Computed values

Task: estimate the DFT (PBEsol) result for the neutral Va_Hg defect in HgSb₂ (No. 164) (27-atom simulation cell, Sb-rich chemical potentials).
Answer: formation energy 0.4 eV

Task: estimate the r2SCAN+SOC result for the neutral Va_C defect (site 4 of 4) in Hf₄Zr₃C₇ (No. 166) (vs. pure elements, 42 atoms/cell) (remark: doubtful: it includes the strain energy of another functional's geometry).
Answer: formation energy 1.3 eV

Q: What does r2SCAN meta-GGA give for the neutral Gaᵢ defect in Ga₃AlNP₃ (No. 156) (vs. pure elements, 32 atoms/cell)?
A: The formation energy is 2.1 eV.

Task: estimate the MACE-MPA-0 (machine-learned potential) result for a neutral Pd vacancy in MgScPdNi (F-43m) (32-atom cell, from the pure elements).
Answer: formation energy 1.8 eV

Task: estimate the r2SCAN+rVV10 result for the neutral Va_P defect in Fr₂AsP₂ (No. 69) (vs. pure elements, 30 atoms/cell) (remark: doubtful: it includes the strain energy of another functional's geometry).
Answer: formation energy 1.7 eV

Q: What does r2SCAN meta-GGA give for the neutral Va_Au defect (4-fold site) in LaAu₂Ge₂ (No. 129) (vs. pure elements, 30 atoms/cell)?
A: The formation energy is 1.0 eV.

Task: estimate the r2SCAN+rVV10 result for the neutral Nᵢ defect in Al₂NP (No. 31) (vs. pure elements, 32 atoms/cell) (remark: doubtful: it includes the strain energy of another functional's geometry).
Answer: formation energy 0.4 eV

Task: estimate the DFT-LDA result for the neutral Va_In defect (site 1 of 4) in In₄Ga₂As₅Sb (No. 1) (vs. pure elements, 24 atoms/cell) (remark: doubtful: it includes the strain energy of another functional's geometry).
Answer: formation energy 3.3 eV

Q: What does AM05 give for the neutral Zn_Ni defect in ScNi₂Zn (No. 123) (vs. pure elements, 32 atoms/cell) (remark: doubtful: it includes the strain energy of another functional's geometry)?
A: The formation energy is 0.5 eV.

Task: estimate the BLYP result for the neutral Cᵢ defect in MgLaSn (No. 194) (vs. pure elements, 36 atoms/cell) (remark: doubtful: it includes the strain energy of another functional's geometry).
Answer: formation energy 1.2 eV

Q: What does r2SCAN meta-GGA give for a neutral La vacancy (next to 2 Au and 5 Pt) in La4Pt3Au (Pmm2) (32-atom cell, from the pure elements) (remark: doubtful)?
A: The formation energy is 3.2 eV.

Task: estimate the r2SCAN meta-GGA result for the neutral Va_V defect in Mg₃VRh₄ (No. 123) (vs. pure elements, 32 atoms/cell).
Answer: formation energy 2.2 eV

Task: estimate the DFT-LDA result for the neutral Va_Se defect (next to 1 Ta and 2 W) in a sheet of TaWS₂Se₂ (vs. pure elements, 36 atoms/cell) (remark: doubtful: it includes the strain energy of another functional's geometry).
Answer: formation energy 2.7 eV

Task: estimate the r2SCAN+D3(BJ) result for the neutral Va_Sc defect (site 1 of 2) in Y₄Sc₃InN₈ (No. 10) (vs. pure elements, 32 atoms/cell).
Answer: formation energy 10.6 eV

Task: estimate the DFT (PBEsol) result for a neutral C vacancy in Ca2Ni2GaC (Immm) (24-atom cell, from the pure elements).
Answer: formation energy 0.8 eV

Q: What does r2SCAN meta-GGA give for the neutral Va_In defect (next to 1 Au, 1 Cu and 6 Sn) in AuCuInSn₃ (No. 156) (vs. pure elements, 36 atoms/cell)?
A: The formation energy is 0.3 eV.

Task: estimate the PET-MAD-S 1.6 (machine-learned potential) result for the neutral Va_C defect in MgY₃C (No. 221) (vs. pure elements, 40 atoms/cell).
Answer: formation energy 1.5 eV

Task: estimate the WC result for the neutral Va_Ga defect (next to 3 N) in Ga₃N₂As (No. 186) (vs. pure elements, 48 atoms/cell) (remark: doubtful: it includes the strain energy of another functional's geometry).
Answer: formation energy 1.2 eV

Task: estimate the r2SCAN+SOC result for the neutral Sc_Ca defect in CaScAu₄Al₂ (No. 166) (vs. pure elements, 32 atoms/cell) (remark: doubtful: it includes the strain energy of another functional's geometry).
Answer: formation energy -0.1 eV

Task: estimate the PET-OMat-S (machine-learned potential) result for a neutral Se vacancy (site 4 of 8) in Nb2WMoSe8 (P3m1) (36-atom cell, from the pure elements) (remark: doubtful: it includes the strain energy of another functional's geometry).
Answer: formation energy 3.3 eV

Task: estimate the HSE06 hybrid DFT result for the neutral Agᵢ defect in BaAgAuSnSe₄ (No. 5) (vs. pure elements, 32 atoms/cell) (remark: doubtful: it includes the strain energy of another functional's geometry).
Answer: formation energy 1.6 eV

Q: What does DFT (PBEsol) give for the neutral Ag_Y defect in Y₂AgGa₉ (No. 123) (vs. pure elements, 24 atoms/cell)?
A: The formation energy is 2.7 eV.

Q: What does rev-vdW-DF2 give for the neutral Cu_Zr defect in Zr₃Co₂Cu₃ (No. 157) (vs. pure elements, 24 atoms/cell) (remark: doubtful: it includes the strain energy of another functional's geometry)?
A: The formation energy is 1.6 eV.

Q: What does DFT (PBEsol) give for the neutral In_Pd defect in Pd₂ZnIn (No. 123) (vs. pure elements, 32 atoms/cell)?
A: The formation energy is 1.6 eV.

Task: estimate the DFT-LDA result for a neutral H interstitial in Ga2Al2PAs3 (Pmm2) (32-atom cell, from the pure elements) (remark: doubtful: it includes the strain energy of another functional's geometry).
Answer: formation energy 1.7 eV

Task: estimate the r2SCAN+SOC result for the neutral Va_Al defect in La₅GaAl₂ (No. 140) (vs. pure elements, 32 atoms/cell) (remark: doubtful: it includes the strain energy of another functional's geometry).
Answer: formation energy 1.6 eV

Q: What does DFT (PBEsol) give for the neutral Va_Cu defect (site 3 of 10) in AgCu₁₉ (No. 2) (40-atom simulation cell, Ag-rich chemical potentials)?
A: The formation energy is 1.3 eV.

Q: What does r2SCAN meta-GGA give for the neutral Oᵢ defect in Cr₂Ir (No. 227) (24-atom simulation cell, Ir-rich chemical potentials)?
A: The formation energy is 1.1 eV.

Task: estimate the HSE06+D3(BJ) result for the neutral Sᵢ defect in W₂VReS₈ (No. 25) (vs. pure elements, 24 atoms/cell) (remark: doubtful: it includes the strain energy of another functional's geometry).
Answer: formation energy 1.9 eV

Task: estimate the r2SCAN meta-GGA result for a neutral Cu vacancy in Pt9Cu2Ga (P4/mmm) (48-atom cell, from the pure elements).
Answer: formation energy 1.1 eV

Task: estimate the r2SCAN meta-GGA result for the neutral Zn_Au defect (14-fold site) in Mg₃Sc₂Au₂Zn (No. 115) (vs. pure elements, 32 atoms/cell).
Answer: formation energy 1.0 eV

Q: What does HSE06 hybrid DFT give for a neutral In-on-La antisite in La2NiIn10 (I4/mmm) (26-atom cell, from the pure elements) (remark: doubtful: it includes the strain energy of another functional's geometry)?
A: The formation energy is 2.2 eV.